Computed values

RPBE on r²SCAN geometries gives Pt migration by the vacancy mechanism in NiAl (Pm-3m) (on Al's site, paired with a vacancy of Al) (remark: the same calculation in r2SCAN missed its lab check; an upper bound) an activation energy of diffusion at a fixed vacancy concentration of 1.67 eV.
ωB97M-V/SMD//B3LYP-D4 with no outer waters gives [Cu(C3H4N2)(H2O)4]²⁺ in aqueous solution (square pyramidal, doublet, ligand bound by 1 ring N, protonated at ring N; ligand, in any protonation state: imidazole) a Wiberg bond order from Cu to the ligand's ring N of 0.29, a lowest Wiberg bond order from Cu to water of 0.07 and a highest Wiberg bond order from Cu to water of 0.17.
ωB97M-V//ωB97X-D3(BJ) predicts that the dissociation of MnCl(CO)⁺ into MnCl and CO⁺ in the gas phase (remark: not checked against measurements; unsure, as CCSD(T) disagrees) has a dissociation energy at 0 K of 7.68 eV.
transition-state theory on optB88-vdW//r²SCAN+rVV10 predicts that the reaction C4H11O3Si* + H* → C4H10 + H2O3Si* at a full inhibitor layer of butyltrihydroxysilane (bound by Si(nBu)(OH)3 + OH* → SiC4H11O3* + H2O; 3.6 per nm²) on amorphous Al2O3 with 7.2×10¹⁴ OH/cm² (A = 1.11 nm² per cell) (remark: r2SCAN+rVV10 missed its lab check on layers' densities and losses; one patch of a glass that a learned potential made; the slab has a lower form) has a Arrhenius activation energy of desorption of the gaseous product (250 °C) of 0.45 eV and a log10 of the rate constant of desorption of the gaseous product in s⁻¹ (250 °C) of 11.0.
r²SCAN-D4//ωB97X-D3(BJ) predicts that the gas-phase dissociative electron attachment e⁻ + Ru(EtCp)(CO)2 → Ru(CO)2⁻ + EtCp (remark: not checked against measurements) has a thermochemical threshold energy at 0 K of 2.53 eV.
DD-PBE0 on HSE06 geometries gives N_{O} in quartz (silicon(IV) oxide) (P3221) (charge +1, spin 1, about C1 symmetry, nucleus: Si with 3 O at 1.58 to 1.59 Å and 1 N at 1.80 Å, 1.8 Å from the atom with the most spin) (remark: HSE06, which gave the structure, may spread the hole too far) a net spin on the atom (in its Voronoi cell) of -0.005 electrons.
r²SCAN+rVV10 predicts that the reaction Mo(NMe2)4 → C8H23MoN4* + H* (by C-H scission; Mo(NMe2)4 = tetrakis(dimethylamido)molybdenum) on clean (001) surface of C54-TiSi2 (A = 1.57 nm² per cell) (remark: this method missed its lab check on barriers; other bonds change too; the slab has a lower form) has an activation barrier (from the adsorbed state) of 0.75 eV and a transition-state energy (relative to the separated reactants) of -3.79 eV.
r²SCAN-D4/SMD//B3LYP-D4 predicts that the aqueous cleavage of the Si-N bond of Si(OH)3-NH2 (a cluster model of silicon nitride) by water (helped by acetic acid) (associative attack at 1 molar etchant, with 3 more water molecules included explicitly) (remark: this method missed its lab check; ωB97M-V's Si-N barriers are far below those from measured etch rates) has a Gibbs energy barrier at 25 °C (largest rise from the reactants or any minimum reached first) of 14.7 kJ/mol and a log10 of the Eyring rate per bond in s⁻¹ (25 °C, 1 mol/L of etchant) of 10.2.
DFT-LDA predicts that gadolinium-doped tetragonal ZrO2 (space group P42/nmc) with Gd on 6.25% of its cation sites and compensating vacancies on 1.56% of its O sites (epitaxially strained to the (111) plane of the polar phase at -3% biaxial strain, in its own lowest-energy orientation, single Zr30Gd2O63 SQS) (remark: not checked against measurements) has a mean optical permittivity of 5.49.
scalar-relativistic MP2 gives the isolated neutral Y–I diatomic system (lowest potential curve found, separated-atom asymptote set to zero) (remark: not checked against measurements; less sure, as one determinant describes the pair poorly) an interaction energy (1.3 Å apart) of 86.94 eV and an interaction energy (1.4 Å apart) of 60.81 eV.
ωB97M-V/SMD//B3LYP-D4 with no outer waters predicts that the aqueous equilibrium [Ti(OH)4(H2O)2] + C6H8O7 ⇌ [Ti(C6H5O7)(OH)(H2O)2] + 3 H2O (ligand, in any protonation state: citrate) (remark: not checked against measurements, and ωB97M-V/SMD's mean absolute error on binding constants is 8.1 log units) has a log10 of the equilibrium constant at 25 °C of 13.1 and a standard Gibbs energy of reaction at 25 °C of -74.6 kJ/mol.
DFT (r2SCAN) predicts that an O atom (bonded to 3 In and 1 Ga; 3.90 Å from the defect) at interstitial H (charge +1; as a hydroxyl; nearest metals Ga at 2.3 Å, In at 2.5 Å, In at 2.5 Å, Ga at 2.7 Å and Ga at 2.9 Å) in In-Ga-O in the amorphous phase (In:Ga at. ratio 1:2) (remark: such values missed their lab check; a learned potential made the glass) has a quadrupole coupling C_Q of ¹⁷O of -3.15 MHz and a field-gradient asymmetry η of 0.74.
HSE06 ΔSCF on r²SCAN+rVV10 geometries predicts that a surface Zr atom (bonded to 6 O, and to N of the adsorbate; 1.5 Å below the adsorbate-free surface's top heavy atom) beside intact adsorbed pyridine on hydroxylated (-111) face of monoclinic-phase ZrO2 bearing 4.5 bridging OH groups per square nanometer (surface concentration Γ = 0.75 nm⁻²) (remark: its lab check passed, but had no case like this; less sure for a transition metal in a compound) has a core-level Zr 3d5/2 binding-energy shift (relative to the substrate's own line) of -0.22 eV.
transition-state theory on rev-vdW-DF2//r²SCAN+rVV10 predicts that tetrakis(dimethylamido)hafnium adsorbed on OH-terminated wurtzite ZnO(0001) with a bridging hydroxyl density of 5.6 nm⁻² (lateral cell area 1.08 nm², under 10 Pa of gas) (remark: not checked against measurements; includes a rearrangement of the surface; the polar slab has an unscreened field) has a log10 of the equilibrium fractional coverage by the intact molecule, ignoring reactions (250 °C) of 0.0.
PBEsol on r²SCAN geometries predicts that an extra Ir atom in hydrogenated amorphous silicon carbonitride (SiCN:H) with 39% H (mean over cells' lowest sites) (remark: not checked against measurements; the glass is a bond-switching model) has a transition level above valence band (+1/0) of 1.55 eV and a transition level above valence band (0/-1) of 1.83 eV.
r²SCAN+rVV10 on rescaled rev-vdW-DF2 geometries gives Ru_Ir in IrAl(110) (Al/Ir-terminated, site depth 4.4 Å) (remark: the same calculation in rev-vdW-DF2 missed its lab check on pure metals) a substitution energy (Ru taken from solid Ru, Ir returned to solid Ir) of 0.15 eV.